iron cobalt silicide Fe₃Co₄Si (Im3̄m)
functional: DFT-r2SCAN
highest magnetic moment on any atom: 3.11 μB
magnetization: 2.02 T
Fermi-level spin polarization magnitude: 10 %
energy of the lowest non-ferromagnetic order relative to the ferromagnetic state: 197 meV per magnetic atom

AgHgAsF6 (P312)
functional: r2SCAN+rVV10
E_form: -1.83 eV/atom

Al₄SiO₈ (C2/m), temperature: 900
functional: DFT-r2SCAN
lattice thermal conductivity κL in the c direction at 900 K from the phonon BTE with the r2SCAN functional: 6.80 W/(m K)

potassium gold hydride KAuH₃ (I4/mmm), (112) face
functional: r2SCAN+rVV10
specific surface energy: 0.32 J/m2

Ca2Si (Fm-3m)
functional: G0W0@r2SCAN
G₀W₀ onset energy for fast impact ionization by hot electrons: 3.8 eV
calculated Eg (G0W0, as used in the ionization rates): 1.27 eV
G0W0 onset energy for rapid impact ionization by hot holes: 1.6 eV
one-shot GW lifetime of electrons 15 eV above the bottom of the conduction band: 0.26 fs
measured: Ca2Si (Pnma): band gap 0.9 eV (298 K, from conductivity slope or optical absorption edge, not stated which)

copper indium chromium sulfide CuInCr₄S₈ (F4̄3m), temperature: 300
functional: Boltzmann equation in r2SCAN
average phonon broadening relative to mode frequency at 300 K from the BTE with the r2SCAN functional: 0.80 %
fraction of the phonon thermal conductivity carried by interband tunneling at 300 K (r2SCAN BTE): 1.61 %

magnesium palladium fluoride MgPdF₆ (R3̄)
functional: DFT-r2SCAN
fraction of the positive contribution to thermal expansion canceled by modes with negative Grüneisen parameters at 300 K (r2SCAN): 0.00 %

KB₃Se₅ (P2₁)
functional: r2SCAN+rVV10
ρ: 3.61 g/cc
cohesive energy: 4.13 eV/atom

copper magnesium indium telluride CuMgInTe₃ (Cm)
functional: AMSET without the carriers' screening of phonons (r2SCAN's bands fitted to HSE06's, with spin-orbit coupling)
hole mobility at 600 K (AMSET): 33 cm² V⁻¹ s⁻¹
maximum p-type power factor at 600 K from AMSET: 17.4 μW/(cm K²)
Seebeck coefficient calculated with AMSET at 600 K and a hole concentration of 10¹⁹ cm⁻³: 376 μV/K
figure of merit zT at 600 K and optimal hole doping, using an assumed value of κl: 0.59
hole mobility μh at 600 K along the second-highest-mobility axis (AMSET): 29 cm² V⁻¹ s⁻¹
Fröhlich scattering rate for holes in the pristine material at 600 K: 86.2 per ps

Na3Zr4Se7 (C2/m)
functional: DFT-r2SCAN
magnetization M: 0.00 Bohr magnetons per atom

Ti6Os5Hg (P4/mmm)
functional: DFT-r2SCAN
bulk modulus B: 218 GPa

Zn₄SiO₆ (P3), temperature: 300, bands: hse06, carriers: electrons, doping: 19
functional: phonons at Γ and the response to a field (r2SCAN)
ε_static as supplied to AMSET: 8.1
effective phonon energy for polar optical scattering: 50 meV

cubic Dy₂O₃
functional: DFT-r2SCAN
E_form: -3.91 eV/atom
measured: formation enthalpy -445.8 kcal/mol (298 K, combustion calorimetry)

YGaC (Cmcm)
functional: vdW-DF-cx
magnetization M: 0.00 Bohr magnetons per atom

In₂LiAsS₂ (I4̄m2)
functional: DFT-HSE06
magnetization M: 0.00 Bohr magnetons per atom

InPbTeI (R3m), start: r²SCAN
functional: GW (G0W0@r2SCAN)
calculated band-gap energy: 0.96 eV